Simulation summary

compound & symmetry & case & functional & remark & isotropic ²⁹Si hyperfine coupling a [MHz] & axial ²⁹Si hyperfine coupling b (A∥ = a + 2b) [MHz] \\
\hline
diamond cubic Si & Fd-3m & interstitial Os, charge 0, spin 1, about Td symmetry, nucleus: Si with 4 Si at 2.32 to 2.35 Å, 4.78 Å from the atom with the most spin, mean of 4 alike & r2SCAN on HSE06 geometries & the isotropic part lacks core polarization & 5.30 & 0.41 \\